[MACE-MPA-0+D3(BJ) (machine-learned potential)] rhombohedral Bi2S2Te (space group R-3m) (remark: without LO-TO splitting): highest phonon wavenumber at q = 0 (without LO–TO splitting) = 235 cm⁻¹
[DFT-r2SCAN] tetragonal Y8Ir6CuAu (space group I4/mmm): electronic DOS in a window of about ±0.4 eV centered on the Fermi energy = 0.476 states/eV per atom, E_mix (ref. Y4Ir3Au and Y4Ir3Cu, both P4/mmm) = -0.707 meV atom⁻¹
[DFT-PBEsol] orthorhombic NaAgN2O4 (space group Fdd2), (100) facet, film 9.6 angstroms in thickness: γ_surf = 0.1 J/m2
[HISS+SOC] rhombohedral La2ZnPtO6 (space group R-3), (11-20) facet, film 8.5 angstroms in thickness: valence band maximum below the vacuum level = 7.0 eV
[HISS] tetragonal SrPdZnGa2 (space group I-4m2), (100) facet, film 8.7 angstroms in thickness (remark: doubtful: it includes the strain energy of another functional's geometry): γ_surf = 0.9 J/m2
[DFT-r2SCAN] orthorhombic LiSrBi (space group Pnma), (100) facet, film 4.0 angstroms in thickness: EA = 1.7 eV
[DFT-PBEsol] LaYInGa, (110) slab, approx. thickness 8 Å, Tl instead of the outermost In: electronic DOS in a window of about ±0.2 eV centered on the Fermi energy = 1.244 states/eV per atom
[PET-OMAD-S (machine-learned potential)] Cu3AgGe2S6 (space group P1): isotropic aggregate V_S = 2.285 km s⁻¹, Θ_D (elastic) = 288.0 K
[SevenNet-0 (machine-learned potential)] tetragonal Rh4CoAl5 (space group P4/mmm): bulk modulus B = 188 GPa
[r²SCAN+SOC] tetragonal IrRh2Pt (space group P4/mmm), (110) facet, film 9.6 angstroms in thickness: vacuum work function = 5.3 eV
[SCAN+rVV10] tetragonal Cd2GeSe4 (space group I-42m): direction-averaged hole mass m_h (harmonic mean) = 0.751 m₀
[mBEEF] tetragonal Pd3CuIn2 (space group P4/mmm), (101) facet, film 9.2 angstroms in thickness (remark: doubtful: it includes the strain energy of another functional's geometry): γ_surf = 1.2 J/m2
[TM] LaRu2Ga3 (space group P6/mmm), neutral La vacancy, 36-atom cell, from the pure elements (remark: doubtful: it includes the strain energy of another functional's geometry): E_f = 4.3 eV
[DFT-r2SCAN] monoclinic Zr2NiS4 (space group Cm), (010) facet, film 9.1 angstroms in thickness: valence band maximum below the vacuum level = 4.8 eV
[DFT-HSE06] trigonal Sc2Rh3Ga (space group P-3m1): electronic DOS in a window of about ±0.4 eV centered on the Fermi energy = 0.186 states/eV per atom
[LDA+SOC] tetragonal YSc2Al (space group P4/mmm): electronic DOS in a window of about ±0.4 eV centered on the Fermi energy = 1.146 states/eV per atom